First-principles data

formula, system, method, remark, binding energy (positive if bound) relative to 2 separate atoms of interstitial F 5.7 Å into the amorphous HfO2 (Fermi level at the VBM of amorphous In3GaZn2O8) [eV]
"near-interfacial V_O defect containing 2 added F atoms, a-HfO2 on a-In3GaZn2O8", 0.1 Å into the a-HfO2 from interface 1, hybrid DFT (HSE06), one site in one model; a lower state of another sort isn't counted; a lower structure may be missing; not checked against measurements, 0.70